First-principles data

With PBEsol on r2SCAN geometries, we obtain for dissolved Ga in TiSi2 [Cmcm] (rich limits set by the pure elements or spontaneous vacancies, ignoring other compounds) (remark: not checked against measurements) an activation energy for interstitial diffusion at equilibrium under Ti-rich conditions, referenced to the most stable site of 6.29 eV and an activation energy for interstitial diffusion at equilibrium under Si-rich conditions, referenced to the most stable site of 5.29 eV.
With r2SCAN ΔSCF, we obtain for an O atom (neighbours Ga at 1.88 Å (which has 4 O), Ga at 1.93 Å (4 O), In at 2.15 Å (5 O); 2.35 Å from the defect) at interstitial H (charge -1; as H on metal; nearest metals Ga at 1.6 Å, Ga at 1.8 Å, Ga at 2.9 Å, Ga at 3.1 Å and In at 3.2 Å) in amorphous indium gallium oxide with an atomic In:Ga ratio of 1:2 (remark: not checked against measurements; a learned potential made the glass; usually not the lowest form at this charge; includes a lasting rearrangement of the glass; without the cell's charged background, about 0.2 eV higher per unit of positive charge) a core-electron binding energy shift ΔCEBE of O 1s from the O mean in the defect-free film of -0.30 eV.
Calculations on the zinc vacancy at a perfect basal screw dislocation in zinc oxide ZnO [P63mc] (Burgers vector 1/3⟨11-20⟩, line along ⟨11-20⟩, core structure: shuffle set, in the middle of a six-membered ring, one defect per 12.9 Å of line) with HSE06 on r2SCAN geometries (remark: the same calculation in r2SCAN missed its lab check in Si) yield a binding energy to the dislocation in charge state -2 (positive = attractive) of 1.00 eV, a binding energy to the dislocation in charge state 0 (positive = attractive) of 1.22 eV and a binding energy to the dislocation in charge state -1 (positive = attractive) of 1.04 eV.
With DD-PBE0 on HSE06 geometries, we obtain for a Re_Al center in aluminum nitride AlN (charge -1, spin 5/2, about C3v symmetry, nucleus: Al with 4 N at 1.89 Å, 5.14 Å from the atom with the most spin) an e²qQ/h of ²⁷Al of 0.70 MHz and a Voronoi spin population of the atom of 0.004 electrons.
Calculations on a short-circuited metal-insulator-metal stack (metal: W(110), insulator: wurtzite AlN(0001)) (8 cation planes thick, bcc W strained to fit the film, abrupt single-domain model, polarized from bottom to top, with one N vacancy in the layer of cation plane 2 from the bottom, one per 42 Å², neutral cell, planes counted from the interface that the polarization points away from) with r2SCAN+rVV10 (remark: not checked against measurements) yield a local cation–anion polar displacement normal to the interface at cation plane 8 of 0.64 Å.
Calculations on the reaction ZrCpCl2* + Al(CH3)2Cl2* → Zr(CH3)CpCl2* + Al(CH3)Cl2* on Al-terminated D023-ZrAl3(110) with r2SCAN+rVV10//rev-vdW-DF2 (remark: this method puts whole depositions too far uphill) yield an energy change of the surface reaction, each species adsorbed on its own of 0.00 eV.
With r2SCAN+rVV10 with PBEsol's Born charges and ε∞, we obtain for LaLuO3 in its perovskite form ((111) film at 0% biaxial strain, space group Pnma, pseudocubic axes a ≤ b ≤ c, single domain at 0 K and fixed strain) (remark: not checked against measurements) an out-of-plane dielectric constant between fields of ±1 MV/cm of 30.7, an out-of-plane ΔP at 1 MV/cm of 2.63 μC cm⁻² and a capacitive energy density at 1 MV/cm (E ⊥ film plane) of 1.33 J/cm³.
With ωB97M-V//ωB97X-D3(BJ), we obtain for gaseous LaCl(NHtBu) (name: (tert-butylamido)chlorolanthanum) (remark: not checked against measurements) an adiabatic ionization potential of 4.99 eV.
With HSE06-D3(BJ)//r2SCAN+rVV10, we obtain for the reaction Zr(SCH3)4* → Zr vacancy + Zr(SCH3)4(g) at a top Zr atom (originally bonded to 6 F; already out on the surface, 6.4 Å from its lattice site) on fluorinated monoclinic ZrO2(-111), with 18.0 F per nm² (in a rebuilt form of the surface, 1.33 nm² cell) (remark: not checked against measurements; a state may be metastable; includes a rearrangement of the surface; the surface has many rebuilt forms, and lower ones may exist; the surface is metastable, as it has a lower form) an etch product desorption energy of 4.04 eV.
Calculations on the gas-phase oxidative addition Mo(EtCp)2 + CH3CH2I → Mo(C2H5)(EtCp)2I with PBE0-D3(BJ)//ωB97X-D3(BJ) (remark: the same calculation in ωB97M-V missed its lab check on transition metals' reaction enthalpies) yield a ΔH_rxn at 298 K of -155.1 kJ/mol.
Calculations on the reaction Cl(g) → Cl(surface) on clean Rh(100) surface after uptake of 20.9 Cl atoms/nm² (1.15 nm² cell) with r2SCAN+rVV10 (remark: this method missed its lab check; a rebuilt layer, which a real surface needn't reach; its electronic state is in doubt; r2SCAN+rVV10's magnetism here may be an artefact) yield a mean ΔE_rxn from zero up to this coverage of -2.71 eV.
Calculations on the removal of one surface atom as GeF4(g) on initially bare rutile GeO2(110), after replacing 5.6 O per nm² by 2 F each (1.07 nm² cell) with HSE06//r2SCAN+rVV10 (remark: not checked against measurements; an upper bound; sensitive to the slab's thickness) yield a removal energy of the most easily removed site found, with surface species providing any ligands of 3.18 eV.
Calculations on a single Ni atom adsorbed at an A-type, square-microfaceted step of Mg(0001) with DFT (PBEsol) (remark: the same calculation in r2SCAN+rVV10 missed its lab check on metal adatoms; the adatom is metastable, as it's lower once it enters or rearranges the surface) yield an adsorption energy at the step foot, relative to the free atom (negative = bound) of -4.678 eV.
Calculations on an O atom (bonded to 1 In and 2 Ga; 3.46 Å from the defect) at an O vacancy (charge 0; the missing O was bonded to 1 In and 2 Ga; nearest metals Ga at 1.3 Å, In at 1.9 Å, Ga at 2.0 Å, Zn at 3.3 Å and Ga at 3.4 Å) in a-In–Ga–Zn–O with cation ratio In:Ga:Zn = 1:4:1 with HSE06 on r2SCAN geometries (remark: such values missed their lab check; a learned potential made the glass) yield a ¹⁷O NMR quadrupolar coupling parameter C_Q of 5.66 MHz.
Calculations on the reaction Hf(cyclo[CCHCHCHCH])Cp(NH)* → Hf(cyclo[CCHCHCHCH])(NH)* + (Cp)* on Hf/N-terminated HfN(100) with rev-vdW-DF2 yield a Hf-C separation at the saddle point for the dissociating bond of 3.16 Å, an imaginary frequency of the transition state (magnitude, rigid slab) of 125 cm-1, a net atomic Bader charges summed over the adsorbate in the transition state of -1.39 e and a ZPVE correction to the forward barrier height of -0.05 eV.
With ωB97M-V/SMD//B3LYP-D4, we obtain for the Sn–N hydrolysis step in wet etching of surface-oxidized tin nitride by pure water (Sn(OH)3-NHSn(OH)3 cluster) (3 further explicit waters, in pure water, hydrolysis) (remark: this method missed its lab check; the metal has fewer neighbors than in many solids, so may react far more easily than its film; the metal may hold too few waters; ωB97M-V's barriers on metals are below measured ones; forms with a further bridge, which can be much lower, were left out) a gas-phase electronic contribution to ΔG‡ at 25 °C of 45.9 kJ/mol, a continuum solvation correction ΔΔG_solv to the free-energy barrier at 25 °C of 15.8 kJ/mol, a zero-point energy contribution to the Gibbs free energy of activation at 25 °C of 3.3 kJ/mol, a ΔH_therm contribution to ΔG‡(25 °C) of -4.0 kJ/mol and a −TΔS contribution to ΔG‡ at 25 °C of 8.3 kJ/mol.
With r2SCAN with semicore states, we obtain for a Ga atom (bonded to 4 O at 1.83 to 1.93 Å) in amorphous In-Ga-Zn oxide (In:Ga:Zn = 1:3:6) (defect-free, quenched sample 6) (remark: such values missed their lab check; a learned potential made the glass) a quadrupole interaction constant C_Q of the ⁷¹Ga nucleus of 15.2 MHz.
Calculations on a periodic (110) heterostructure of alternating SrTiO3 and SrZrO3 perovskite layers (1 and 3 cation planes in turn, stress-free, space group P21) with HSE06 on r2SCAN+rVV10 geometries (remark: not checked against measurements) yield a calculated bandgap of 4.8 eV.
With rev-vdW-DF2, we obtain for one hydrogen atom incorporated on the molybdenum sublattice of Mo3Si at 0.6 Å below the silicon-terminated (110) face (H sits at the side of the vacancy, whose formation is included) a Δz of H from the topmost clean-surface atoms (positive outward) of -0.47 Å, a H displacement from the ideal lattice site of 1.57 Å, a nearest-neighbor H–Mo distance of 1.87 Å, a q_Bader(H) of -0.29 e and a maximum atomic displacement d_max in the host of 0.07 Å.
Calculations on an α-PbO2-type TiO2 supercell of 16 formula units with 1 Ti replaced by Sr and another 2 by Ta (lowest arrangement found, stress-free) with HSE06 on r2SCAN+rVV10 geometries (remark: the same calculation in r2SCAN+rVV10 missed its lab check; the rutile cell can't hold a distortion that may lower it; the α-PbO2-type cell is partly reconstructed; these methods wrongly put other TiO2 phases below rutile; the α-PbO2-type cell's phonons weren't tested) yield an energy relative to rutile of -41.4 meV per formula unit.
Calculations on one Na atom on a suspended 1H-MoS2 monolayer having a single upper-face S vacancy, with 4% biaxial tensile strain (where it lands from above) with r2SCAN+rVV10 yield a shortest Na-S distance of 3.10 Å.
With PBEsol ΔSCF on r2SCAN geometries, we obtain for Be on B's site next to Si on B's site in cubic BAs [F-43m] (charge 0, atom: Be with 4 As at 2.13 Å, part of the defect) (remark: such values missed their lab check, which had only other elements; one k-point can split like atoms by about 0.3 eV) a Be 1s XPS chemical shift vs. Be on the B site (q = -1) of 0.49 eV.
With r2SCAN+rVV10, we obtain for a short-circuited metal-insulator-metal stack (metal: W(110), insulator: wurtzite Al0.67Sc0.33N(0001)) (8 cation planes thick, ordered alloy with zigzag chains of the rarer cation, bcc W strained to fit the film, abrupt single-domain model, with 1 N added for each outermost cation at its top interface, polarized toward the top interface, planes counted from the interface that the polarization points away from) (remark: not checked against measurements) a layer-projected DOS at the Fermi energy, cation layer 7 of 0.0020 per eV per cation and a layer-projected DOS at the Fermi energy, cation layer 8 of 0.016 per eV per cation.
With HSE06 + one-dimensional multiphonon theory, we obtain for an Au_Si-Ge_Si pair in Si (net spin 3 μB at charge 0 and 2 μB at charge -1, in a metastable form at charge -1) (remark: the spin is unsure; the pair isn't bound at some charges; from an extrapolated curve; other routes probably dominate; such values missed their lab check badly, and real capture can be far faster) a σp (direct multiphonon, 450 K, q = -1) of 1.3e-19 cm², a hole capture coefficient Cp at 300 K by direct multiphonon capture, initial charge state -1 of 1.3e-14 cm³/s and an Ea(σp) near 300 K, q = -1 before capture of 0.35 eV.
Calculations on TMG on clean Nb(110) (coverage 0.81 per nm², intact) with vdW-DF2 (remark: the same calculation in r2SCAN+rVV10 missed its lab check; at best metastable, as a reacted form is lower in r2SCAN+rVV10) yield an adsorption energy (negative if bound) of -0.89 eV.
With harmonic transition-state theory on r2SCAN+rVV10//rev-vdW-DF2, we obtain for the reaction CH2CHCHO* + O* → CH2CHCO* + OH* on Ni(111) (remark: the same calculation in rev-vdW-DF2 missed its lab check on barriers) a log₁₀(k1/s⁻¹), forward step, per site with θ = 1 for each adsorbed reactant, T = 200 °C of -0.1, a log₁₀(k1/s⁻¹), forward step, per site with θ = 1 for each adsorbed reactant, T = 300 °C of 2.3, a log₁₀(k1/s⁻¹), forward step, per site with θ = 1 for each adsorbed reactant, T = 400 °C of 3.9 and a log₁₀(k_−1/s⁻¹), reverse step, per site with θ = 1 for each reacting adsorbate, T = 300 °C of 2.4.
Calculations on rhenium diffusing by the vacancy mechanism in titanium boride TiB2 [P6/mmm] (on Ti's site, paired with a vacancy of Ti) with PBEsol on r2SCAN geometries (remark: not checked against measurements; may not be converged with the cell's size) yield a vacancy–solute binding energy, positive for attraction of 0.81 eV.
With r2SCAN ΔSCF on r2SCAN+rVV10 geometries, we obtain for an F atom (bonded to Si; one of 2 alike) of intact adsorbed SiF4 on HfO2(001) (monoclinic, fluorinated, bridging F: 7.6 nm⁻²) (coverage 0.95 per nm²) (remark: not checked against measurements; one of several forms of this termination; the surface is metastable, as it has a lower form; at best metastable, as a reacted form is lower) a F 1s core-level shift (CLS) from the line of F bound to Si in gas-phase SiF4 of -2.39 eV, a F 1s CLS in the initial-state approximation, relative to F bonded to Si in isolated SiF4 molecules of -1.00 eV and a final-state contribution to the F 1s core-level shift relative to F bonded to Si in gas-phase SiF4 of -1.39 eV.
Calculations on Na at the Σ3 symmetric tilt boundary with (111) boundary plane and [1-10] tilt axis in fcc Cu (one solute atom per 0.66 nm²) with RPBE (remark: only its sign in r2SCAN was checked against measurements) yield a Rice-Wang change in work of separation per solute atom, solute at its most stable site on either fracture surface (negative if embrittling) of -2.14 eV.
Calculations on the reaction NH2* → NH* + H* (ligand's decomposition on a metal; following NH3 → NH2* + H) on bare Pt(111) (1.07 nm² cell) with rev-vdW-DF2//r2SCAN+rVV10 (remark: not checked against measurements; its electronic state is in doubt) yield a reaction energy ΔE of 0.23 eV and a reaction energy to the product at the most stable site found of 0.00 eV.
With rev-vdW-DF2, we obtain for the band of the O-H stretch of OH bonded to Hf and Si (one mode per cell) at the reacting site after the step O-H* + Hf(OiPr)4 → O-Hf(OiPr)3* + iPrOH on α-cristobalite SiO2(101) with 4.9 single silanols per nm² (1.6 nm² cell) (remark: such values missed their lab check in r2SCAN+rVV10; the product may have lower forms) a harmonic vibrational frequency of 3584 cm-1.
With rev-vdW-DF2, we obtain for NH3* → NH2* + H* on Mo(321) precovered with 2.7 CH2CHCH2/nm² (1.11 nm² cell) (remark: this method missed its lab check on clean surfaces' barriers) an activation energy from the adsorbed reactant of 0.59 eV, a reverse activation energy relative to the separately adsorbed products of 1.87 eV and a transition-state energy relative to that on the clean surface, both referenced to the gas phase of 0.29 eV.